Simulation summary

crystal  symmetry  case  functional  result
alpha-O6P2Zn  -  missing Zn atom  r2SCAN with HSE06 band edges  (1-/2-) charge transition level above the VBM 2.57 eV; (1-/2-) charge transition level below the CBM 4.51 eV
ordered ZnTe0.2Se0.8  I-4m2  N at the Se position, site 4f at 0 0.5 0.05  r2SCAN with HSE06 band edges  (0/1-) charge transition level above the VBM 0.09 eV; (0/1-) charge transition level below the CBM 1.98 eV
ordered Mg0.5Cd0.5Te0.75Se0.25  C2  F at the Se position  r2SCAN+rVV10 with HSE06 band edges  (1+/1-) charge transition level above the VBM 1.57 eV; (1+/1-) charge transition level below the CBM 0.75 eV
sapphire (Al2O3)  -  Fe at the Al position  PBE0  (2+/1+) charge transition level above the VBM 0.94 eV; (1+/0) charge transition level above the VBM 1.49 eV; (0/1-) charge transition level above the VBM 4.63 eV; (1-/2-) charge transition level above the VBM 7.93 eV